Calculated properties

- β-Si3N4(0001) with 6.0 NH2 and 6.0 NH per nm², band of the Si-N stretch of NH2 bonded to Si (mixed with the motion of the slab's own bonds; 4 modes per cell) at the reacting site before the step Ru(chd)(CO)3 → Ru(chd)(CO)2* + CO (chd = 1,3-cyclohexadiene), 1.5 nm² cell: r²SCAN+rVV10 mean length of the stretching bonds 1.728 Å, Cartesian force constant between the bond's two atoms (along the bond) 20.2 eV/Å²
- α-cristobalite SiO2(101) with 4.9 single silanols per nm², band of the antisymmetric C-H stretch of CH3 bonded to Si (6 modes per cell) at the reacting site before the step O-SiMe3* + AlMe2(OiPr) → O-AlMe(OiPr)* + SiMe4 (earlier: SiMe3(NMe2) binds at O-H and loses NMe2 as HNMe2), 1.6 nm² cell: rev-vdW-DF2 mean length of the stretching bonds 1.103 Å
- bare iridium (111) substrate, band of the Ir-C stretch of CH3 bonded to Ir (one mode per cell) at the reacting site before the step Me* → CH2* + H* (earlier: Me is adsorbed alone), simulation cell of 1.0 nm²: PBEsol mean length of the stretching bonds 2.107 Å
- hydroxylated monoclinic HfO2(001), with 7.6 bridging OH per nm², band of the Mo-Cl stretch of Cl bonded to Mo (one mode per cell) at the reacting site before the step O-H* + O-MoO2Cl* → (O)2MoO2* + HCl (earlier: MoO2Cl2 binds at O-H and loses Cl as HCl), 1.1 nm² cell: rev-vdW-DF2 mean length of the stretching bonds 2.372 Å